Computed values

1. HgF₂·H₂O in No. 14, (100) facet: band alignment in G0W0 (on r2SCAN's bands) G0W0 ionization potential 9.92 eV, G0W0 electron affinity of the most stable surface 5.94 eV
2. Ta7Nb12N20 in P63/mmc, (10-10) surface: DFT (r2SCAN) work function Φ 4.70 eV
3. Ca₂As₂O₇ in No. 11: DFT (r2SCAN) theoretical density 3.55 g/cm^3, E_coh 4.96 eV/atom
4. MgZrRh2 in P63/mmc: DFT (r2SCAN) volume 17.1 Å³ per atom
5. Nb₃LuO₆ in No. 189, interstitial helium (Heᵢ): DFT (r2SCAN) (remark: in a cell of 20 atoms) single-atom helium binding energy in the host -0.49 eV, relaxation volume of one He interstitial 2.1 Å³
6. LuLaTeO₆ in No. 19: DFT (r2SCAN) shear modulus μ 52 GPa, Young modulus 135 GPa
7. BeWN2 in P63mc: DFT (r2SCAN) formation energy per atom -0.91 eV/atom
8. TaMg₂B₄ in No. 166: DFT (r2SCAN) theoretical density 5.88 g/cm^3, formation energy with respect to competing phases 65 meV/atom, E_coh 5.55 eV/atom, DOS at the Fermi level 0.24 per eV per atom
9. NaTi2TaN4 in P63/mmc: DFT (r2SCAN) magnetization M 0.00 Bohr magnetons per atom
10. Y₄Ge₃Si in No. 25: DFT (r2SCAN) bulk elastic modulus 87 GPa
11. InCuTeS in No. 24: r2SCAN+rVV10 theoretical density 5.58 g/cm^3, formation energy with respect to competing phases 47 meV/atom, E_coh 3.53 eV/atom
12. Pa₂ThKO₃N₃ in No. 12: r2SCAN+rVV10 theoretical density 8.19 g/cm^3, formation energy with respect to competing phases 121 meV/atom, E_coh 7.05 eV/atom